First-principles data

DFT-r2SCAN predicts that the (11$\bar{2}$0) facet of Ga$_{6}$Ni$_{4}$Nd (P$\bar{6}$m2) (spin-paired calculation) has a surface energy of 1.4 J/m2. DFT-HSE06 gives ScB$_{3}$O$_{6}$ (Ibam) a theoretical band gap of 5.9 eV. DFT-r2SCAN predicts that an isolated P impurity in Ti$_{3}$ScN$_{4}$ (Cmmm) has a heat of solution of P of 1.08 eV, a heat of solution of P at saturation of 3.01 eV and a change of volume by one atom of P of 12.1 Å³. r²SCAN+D4 gives CdSiAsP (Cc) a shear modulus of 38 GPa and a Young's modulus of 99 GPa. DFT-r2SCAN predicts that CaK$_{4}$F$_{6}$ (R$\bar{3}$c) has a bulk modulus of 32 GPa. DFT-r2SCAN gives SnTe5 (C2) a net magnetic moment of 0.0 μB/atom. band alignment (HSE06, as a correction to r²SCAN+rVV10) predicts that the (010) surface of Cs2Zn3SnP4 (Cm) (remark: a learned potential puts a cut that couldn't be used 0.06 J/m² lower) has a limiting barrier from CdTe by HSE06 of -2.32 eV, a barrier for holes from CdTe by HSE06 at the most stable face of -2.32 eV and a barrier for electrons from CdTe by HSE06 at the most stable face of 1.56 eV. DFT-r2SCAN predicts that the (10$\bar{1}$1) facet of Co$_{3}$Mn$_{2}$Th (P6/mmm) has a surface energy of 1.9 J/m2.